TiVSiGe (Pmmn, no. 59), 1 + 1 superlattice
functional: revTPSS
electronic density of states near the Fermi level (within about 0.4 eV): 0.614 states/eV per atom

SrLaPd4Ge4 (P4/mmm, no. 123), 1 + 1 superlattice
functional: DFT (r2SCAN)
electronic density of states near the Fermi level (within about 0.4 eV): 0.552 states/eV per atom

Mg3In3Si2 (Pm, no. 6)
functional: r2SCAN+D3(BJ)
electronic density of states near the Fermi level (within about 0.4 eV): 0.333 states/eV per atom

Ta3Ti (Cmmm, no. 65)
functional: rSCAN
electronic density of states near the Fermi level (within about 0.4 eV): 1.466 states/eV per atom

body-centered cubic elemental tantalum
functional: DFT (PBE)
electronic density of states near the Fermi level (within about 0.4 eV): 1.321 states/eV per atom

TaNbCN (P3m1), 1 + 1 superlattice
functional: DFT-LDA
electronic density of states near the Fermi level (within about 0.4 eV): 0.485 states/eV per atom

Fe4MnPtPd2 (Pmmm, no. 47), 1 + 1 superlattice
functional: DFT (PBEsol)
remark: doubtful
electronic density of states near the Fermi level (within about 0.4 eV): 1.218 states/eV per atom

CoNiGeSi (Pm, no. 6)
functional: DFT (PBEsol)
electronic density of states near the Fermi level (within about 0.4 eV): 0.382 states/eV per atom